{"compound": "one carbon atom adsorbed on a 1T-phase HfS2 monolayer", "method": "r2SCAN+rVV10", "remark": "not checked against measurements; the adatom is metastable, as it's lower once it enters or rearranges the surface", "adatom adsorption energy, E_ads = E(slab+atom) − E(slab) − E(atom) [eV]": -3.125}
{"compound": "reaction Co(EtCp)2(g) + 14 O2(g) → Co(s) + 14 CO2(g) + 9 H2(g)", "method": "ωB97M-V with measured sublimation enthalpies", "remark": "this method missed its lab check", "ΔH(298 K) of reaction [eV]": -57.73}
{"compound": "gaseous TiH3", "system": "name: titanium trihydride", "method": "binary-encounter-Bethe (BEB) theory on G0W0 levels//ωB97X-D3(BJ)", "remark": "not checked against measurements", "electron-impact TICS at 70 eV [Å²]": 5.64, "electron-impact TICS at 100 eV [Å²]": 5.41, "electron-impact TICS at 200 eV [Å²]": 4.25, "electron-impact TICS at 500 eV [Å²]": 2.50, "electron-impact TICS at 1000 eV [Å²]": 1.52}
{"compound": "H abstraction from adsorbed BHOC(CH3)(CHC(CH3)(O)), giving BOC(CH3)(CHC(CH3)(O))* + H*, on Pt(111)", "method": "RPBE//rev-vdW-DF2", "remark": "not checked against measurements", "reaction energy at infinite separation of the adsorbed species [eV]": -0.60}
{"compound": "amorphous In-Ga oxide (In:Ga = 3:1)", "system": "O atom (bonded to 2 In and 2 Ga; 3.40 Å from the defect) at interstitial H (charge -1; as a hydroxyl; nearest metals Ga at 2.7 Å, Ga at 2.7 Å, In at 2.8 Å, In at 2.8 Å and Ga at 3.2 Å)", "method": "LAK on r2SCAN geometries", "remark": "such values missed their lab check; a learned potential made the glass; metals trap two of the electrons, and in HSE06 such forms are almost never as stable as charge +1; includes a lasting rearrangement of the glass", "C_Q(¹⁷O) [MHz]": -2.95}
{"compound": "β-Ga2O3(010) with no adsorbed species", "system": "band of the antisymmetric Mo-O stretch of O bonded to Ga and Mo (mixed with the Ga-O stretch of O bonded to Ga and Mo; one mode per cell) at the reacting site after the step MoO2Cl2 → MoO2Cl* + Cl*, lateral cell size 1.4 nm²", "method": "DFT-PBEsol", "remark": "other bonds also changed, which the equation doesn't show; the product may have lower forms", "average interatomic distance in the bonds that stretch [angstrom]": 1.813}
{"compound": "aluminium nitride", "space_group": "P63mc", "system": "O interstitial at a perfect basal screw dislocation, Burgers vector 1/3⟨11-20⟩, line along ⟨11-20⟩, core structure: shuffle set, in the middle of a six-membered ring, one defect per 12.4 Å of line", "method": "HSE06 on r2SCAN geometries", "remark": "not checked against measurements", "thermodynamically stable defect charge state at the core, midgap Fermi level [e]": 0.00, "most stable charge state in the bulk with the Fermi level at mid-gap [e]": 0.00, "ε(+1/0) − E_VBM,bulk at the core [eV]": 1.79, "ε(0/-2) − E_VBM,bulk at the core [eV]": 4.58, "bulk defect level (+3/+2) above E_v [eV]": 0.24, "bulk defect level (+2/+1) above E_v [eV]": 1.69}
{"compound": "reaction Ir(hfac)(CO)2* → Ir(CF3C(O)CC(CF3)O)(CO)2* + H* on Ir(111) precovered with 1.2 hfac per nm²", "system": "1.61 nm² cell, hfac: hexafluoroacetylacetonate", "method": "rev-vdW-DF2", "remark": "this method missed its lab check on clean surfaces' barriers", "activation energy (E_a) relative to the adsorbed reactant state [eV]": 0.84, "saddle-point energy with respect to the gaseous reactant [eV]": -2.01, "TS energy shift, covered minus clean surface, gas-referenced [eV]": -0.22}
{"compound": "interstitial B atom beneath the W(110) surface", "system": "1.8 B/nm², most stable site at depth ≤ 2.15 Å", "method": "rev-vdW-DF2", "remark": "this method missed its lab check on pure metals", "ΔE_abs for BH3(g) → B(abs) + 3/2 H2(g) (negative if exothermic) [eV]": 0.02, "energy with respect to surface-adsorbed B [eV]": 1.21}
{"compound": "clean Al(110) surface after addition of 4.4 Br/nm²", "system": "recoil ejection of Br from the surface, kick along the outward normal to the Br atom, which has 1 Br-Al bond to the surface and is outermost, 0.90 nm² cell at 0 K, one trajectory after a recoil of 3.873 eV, the departing fragment being the kicked atoms with any ligands that hung on them, less any that have broken away", "method": "r2SCAN molecular dynamics", "magnetic moment within the departing fragment's atomic spheres at 17.29 fs [Bohr magnetons]": 0.00, "magnetic moment within the departing fragment's atomic spheres at 38.02 fs [Bohr magnetons]": 0.00, "magnetic moment within the departing fragment's atomic spheres at 61.34 fs [Bohr magnetons]": 0.00, "magnetic moment within the departing fragment's atomic spheres at 95.81 fs [Bohr magnetons]": 0.00, "magnetic moment within the departing fragment's atomic spheres at 149.57 fs [Bohr magnetons]": 0.00, "magnetic moment within the departing fragment's atomic spheres at 180.74 fs [Bohr magnetons]": 0.00}
{"compound": "nickel disilicide", "space_group": "Fm-3m", "system": "Sn interstitial defect", "method": "RPBE on r2SCAN geometries", "remark": "not checked against measurements; it pushes an atom of Si off its site", "Sn defect formation energy (reference: elemental bulk Sn) [eV]": 4.75}
{"compound": "gas-phase dissociative electron attachment e⁻ + Zr(SiMe3)(OMe)3 → Zr(OMe)3⁻ + SiMe3", "method": "B2GP-PLYP-D3(BJ)//ωB97X-D3(BJ)", "remark": "not checked against measurements", "reaction threshold energy from thermochemistry at 0 K [eV]": 2.31}
{"compound": "In–Sb bond oxidation in In(OH)2(H2O)-SbH2 (InSb cluster model) by aqueous Br2", "system": "reactants plus 3 explicit H2O, etchant conc. 1 M, multistep oxidative route", "method": "ωB97M-V/SMD//B3LYP-D4", "remark": "this method missed its lab check; no saddle was found, so a constrained structure stands in for it; includes the metal's uptake of water; the metal may hold too few waters", "electronic energy of the first transition state relative to the separated reactants (Sb-Br forms and Br-Br breaks) [kJ/mol]": -59.7, "ΔE_el(TS2, Sb–O formation) vs. separated reactants [kJ/mol]": -263.1}
{"compound": "a-In–Ga–Zn–O with cation ratio In:Ga:Zn = 3:1:2", "system": "In atom (with a share of the trapped electrons; neighbours O at 2.23, 2.25, 2.28 and 2.30 Å; nearest metal Zn at 3.10 Å; 1.66 Å from the defect) at an O vacancy with one H 3.3 Å away (charge -1; as H on metal; the missing O was bonded to 3 In and 1 Zn; the metals nearest to the vacant site are In at 1.7 Å, In at 2.1 Å, In at 2.5 Å, In at 2.7 Å and Zn at 3.7 Å)", "method": "DFT-r2SCAN", "remark": "a learned potential made the glass; it may ionize in a larger cell; metals trap two of the electrons, and in HSE06 such forms are almost never as stable as charge +1", "increase in s-electron count within the atomic sphere relative to the same atom without the defect": 0.15}
{"compound": "SiH2SiH2* → 2 SiH2* on the Si-terminated HfSi(210) surface (b < c < a)", "method": "harmonic transition-state theory on optB88-vdW//rev-vdW-DF2", "remark": "the same calculation in rev-vdW-DF2 missed its lab check on barriers", "log₁₀ of the forward rate constant k_f (s⁻¹) at 200 °C": 4.0, "log₁₀ of the forward rate constant k_f (s⁻¹) at 300 °C": 5.5, "log₁₀ of the forward rate constant k_f (s⁻¹) at 400 °C": 6.7, "log10 k_b (s⁻¹ per site, unit coverages) at 300 °C": 6.8}
{"compound": "fluorinated m-HfO2(-111) at a coverage of 18.3 F atoms nm⁻²", "system": "C atom (bonded to 3 H and C; C-C 1.52 Å) of intact adsorbed AlEt3, 0.76 nm⁻² coverage", "method": "r2SCAN ΔSCF on r2SCAN+rVV10 geometries", "remark": "its lab check passed, but had no case like this; the surface is metastable, as it has a lower form; partly dissociated, with a bond stretched by over 18%; a bond of the surface opens", "BE(C 1s) relative to E_vac of the surface prior to adsorption (single-line experimental calibration) [eV]": 290.68}